DFT results

r2SCAN gives CsCrMo2O8 in P-3m1 a density of 3.75 g/cm3, an energy relative to the most stable decomposition products of -24 meV atom⁻¹ and a cohesive energy of 5.45 eV per atom.
r2SCAN predicts that potassium difluorophosphate in P-4 has a density of 2.55 g/cm3, an energy relative to the most stable decomposition products of 57 meV atom⁻¹ and a cohesive energy of 4.60 eV per atom.